Computed values

Calculations on OsTcO$_6$ (space group P4/mmm, no. 123) with DFT (PBEsol) yield a DOS within ~0.2 eV of E$_F$ of 0.297 states/eV per atom. Calculations on WMoS$_2$Se$_2$ (space group P-6m2, no. 187) (+0.75% [1-100] uniaxial strain) with PET-MAD-S 1.6+D3(BJ) (machine-learned potential) yield an E$_{strained}$ − E$_{unstrained}$ of 0.764 meV atom⁻¹ and a uniaxial stress (+ tensile, − compressive) of 1.609 GPa.